Crystal; Space group; System; Theory; Plasma energy of the free electrons [eV]
cubic CaZrPt; F-43m; -; r2SCAN, from the optical spectrum; 4.17
LiMg2Ga; I4/mmm; -; r2SCAN, from the optical spectrum; 5.69
2H Cu3Al martensite; -; -; r2SCAN, from the optical spectrum; 8.16
SrNiGe; Pnma; -; r2SCAN, from the optical spectrum; 2.44
LiPtSn; F-43m; -; r2SCAN, from the optical spectrum; 7.12
trigonal Zn8BN; P3m1; wavelength: 532, thickness: 10; PBEsol, from the optical spectrum; 6.12
purple plague (gold dialuminide); -; wavelength: 633, thickness: 10; PBEsol, from the optical spectrum; 7.63
LiNiAs; Pnma; -; r2SCAN, from the optical spectrum; 4.10
L12 NbZn3; Pm-3m; -; r2SCAN, from the optical spectrum; 4.61
Li6Pt7Al16; Fm-3m; -; r2SCAN, from the optical spectrum; 3.84
hexagonal BaHfAs2; P63/mmc; -; r2SCAN+rVV10, from the optical spectrum; 1.98
NaCu4As; Cmcm; -; r2SCAN+rVV10, from the optical spectrum; 4.47
cubic PdTl; Pm-3m; -; r2SCAN, from the optical spectrum; 6.99
tetragonal YScRh5P2; P4/mmm; -; r2SCAN, from the optical spectrum; 3.38
hexagonal Sc2HfAs2Te; P63/mmc; -; r2SCAN, from the optical spectrum; 2.61
cubic Sc3CSb; Pm-3m; -; r2SCAN, from the optical spectrum; 4.10
orthorhombic SrMg2Ag; Cmcm; -; r2SCAN, from the optical spectrum; 4.57
BaSn; Pm-3m; -; r2SCAN, from the optical spectrum; 5.13
tetragonal ZnZrTe; P4/nmm; -; r2SCAN+rVV10, from the optical spectrum; 4.05
trigonal ZnSc2Te5; P3m1; wavelength: 1550, thickness: 10; PBEsol, from the optical spectrum; 3.14
hexagonal Y5In3; P63/mcm; wavelength: 633, thickness: 10; r2SCAN, from the optical spectrum; 1.63
hexagonal SrTlIn; P63mc; wavelength: 275, thickness: 10; r2SCAN, from the optical spectrum; 2.01
AlB2-type yttrium diboride; -; -; r2SCAN+rVV10, from the optical spectrum; 5.23
monoclinic Ag3O4 (trisilver tetroxide); P21/c; wavelength: 555, thickness: 200; r2SCAN, from the optical spectrum; 1.82